Simulation summary

Pd2Si [P-62m, #189], no deviation from stoichiometry; r2SCAN + transition-state theory with r2SCAN vibrations (remark: this method missed its lab check on diffusion in compounds; a lower path may exist; may depend on the cell's size; the crystal distorts easily, so it may depend on the cell); in-plane (basal) diffusion activation energy Q at 300 °C for net transport of entire formula units (not tracer diffusion): 3.07 eV; activation volume of the effective mass-transport diffusion coefficient of complete formula units, non-tracer, ⊥ c: 1.51 atomic volumes
HfAl [Cmcm, #63], no deviation from stoichiometry; r2SCAN + transition-state theory with r2SCAN vibrations (remark: this method missed its lab check on diffusion in compounds; a lower path may exist); Ea(Df.u., ∥ b, 300 °C) for net transport of whole formula units, non-tracer: 5.26 eV; common logarithm of the b-axis net-transport diffusivity (not the tracer value) of whole formula units in cm²/s at 100 °C: -70.7; common logarithm of the b-axis net-transport diffusivity (not the tracer value) of whole formula units in cm²/s at 300 °C: -45.9; common logarithm of the b-axis net-transport diffusivity (not the tracer value) of whole formula units in cm²/s at 400 °C: -39.0; Arrhenius prefactor for net mass transport of formula units along [010], non-tracer diffusivity: 3 cm²/s; ΔV* of the net-transport diffusivity of whole formula units (not tracer), along b: 0.94 atomic volumes
ScSi [Cmcm], stoichiometric crystal; PBEsol + transition-state theory with r2SCAN vibrations (remark: the same calculation in r2SCAN missed its lab check on diffusion in compounds; a lower path may exist); diffusion activation energy Q in the c direction at 300 °C for net transport of entire formula units (not tracer diffusion): 4.51 eV; log10 of the mass-transport (not tracer) diffusion coefficient of whole formula units in cm²/s at 100 °C along the c axis: -61.0; log10 of the mass-transport (not tracer) diffusion coefficient of whole formula units in cm²/s at 300 °C along the c axis: -39.7; log10 of the mass-transport (not tracer) diffusion coefficient of whole formula units in cm²/s at 400 °C along the c axis: -33.8